First-principles data

- RuZn$_{3}$ contact on GaSb(001): r2SCAN with HSE06 band edges (remark: this method failed its lab check) electron injection barrier 0.35 eV, hole injection barrier 0.19 eV